Calculated properties

Ga3CuCa2 [Pmm2, No. 25] was studied in r²SCAN, where its resistivity × MFP, worst axis equals 25.7 ×10⁻¹⁶ Ω m².

Within r²SCAN, AuPd2Mg8 [Immm, No. 71] is found to have an ε′(633 nm) of -11 and an ε2 at 633 nm of 8.9.

Within r2SCAN+rVV10, Au3Ag2S3 [C2, No. 5] is found to have a resistivity × MFP, worst axis of 67.5 ×10⁻¹⁶ Ω m².

Within r²SCAN, IrW3Ta4 [Pmmm, No. 47] is found to have a N(EF) including spin-orbit coupling of 0.49 per eV per atom and an E_coh with spin-orbit coupling of 7.68 eV per atom.

Gd2H2I3Cl [P3m1] was studied in r2SCAN+rVV10, where its magnetic moment equals 0.00 μB per atom.

Within r²SCAN, GaTi3B4 [Pmmm, No. 47] is found to have a reflectance (λ = 450 nm) of 44 %, a reflectance (λ = 550 nm) of 51 %, a reflectance (λ = 633 nm) of 53 % and a reflectance (λ = 650 nm) of 54 %.

Within r²SCAN, Rh2Y2Ca [P4/mbm, No. 127] is found to have a λ_dip (reflectance) of 500 nm and a reflectance at the local minimum of the reflection spectrum of 47 %.

LiKSb2Cl8 [P-1, No. 2] was studied in r2SCAN+rVV10, where its average Bader charge of K equals 0.87 e, its average Bader charge of Li equals 0.92 e, its average Bader charge of Sb equals 1.70 e and its average Bader charge of Cl equals -0.65 e.

The 119Sn Mössbauer spectrum of SnZn2Au9Ca2 [C222, No. 21] was studied in r²SCAN, where its Sn Mössbauer shift δ (w.r.t. CaSnO3 or SnO2) equals 1.78 mm/s, its quadrupolar splitting for Sn equals 0.41 mm/s, its electric field gradient Vzz at Sn equals -4.92 ×10²¹ V/m² and its EFG asymmetry (Sn) equals 0.22.

Within r²SCAN, Co3Ge [Pm-3m, No. 221] is found to have a magnetic moment of 1.20 μB per atom.

Within r²SCAN, YGaSn2 [P4/mmm] is found to have an ε″ (interband, 0.5 eV) of 108, an ε″ (interband, 0.75 eV) of 93, an ε″ (interband, 1 eV) of 58, an ε″ (interband, 1.25 eV) of 48, an ε″ (interband, 1.5 eV) of 39 and an ε″ (interband, 2 eV) of 26.

Within r²SCAN, GaAu11Y [C2/m, No. 12] is found to have an average Bader charge of Y of 1.96 e, an average Bader charge of Au of -0.25 e and an average Bader charge of Ga of 0.78 e.